Calculated properties

Bi2Sb2Se3Te3 (Cm), two-dimensional crystal, 2 layers by HSE06@PBE -> theoretical direct gap Eg,dir 0.757 eV
Ta2CN (P3m1), under -3% of biaxial strain in the (0001) plane by DFT (PBE) -> unit-cell edge length a 3.166 Å, unit-cell parameter c 6.070 Å
(1 1 0)-oriented GaSb surface, 4.4 Å film by rev-vdW-DF2 -> E_vac − E_VBM 4.94 eV [experimental value: ionisation energy = 4.76 eV (single crystal, (110) face, photoelectric threshold)]
Mg4GaBi (R-3m) by PBEsol+D3 -> density of states within about 0.4 eV of the Fermi energy 0.186 states/eV per atom
Zr6AlSn (Pm-3) by DFT (LDA) -> density of states within about 0.4 eV of the Fermi energy 1.226 states/eV per atom
ZnSiO3 (P-1), neutral O-site vacancy (site 2 of 3), 30-atom cell by DFT (PBEsol) -> average outward relaxation of the first-neighbor shell around the defect -0.159 Å, maximum host-atom displacement 0.549 Å
KYS2 (R-3m), substitutional P impurity at the S site, 1 in 26 by DFT (PBE) -> total magnetization of the cell 1 μ_B, largest local spin magnetic moment μ_spin 0.399 μ_B
V2AlC MAX phase (P63/mmc), Cl substituting for C, 25% Cl by WC -> density of states within about 0.4 eV of the Fermi energy 0.678 states/eV per atom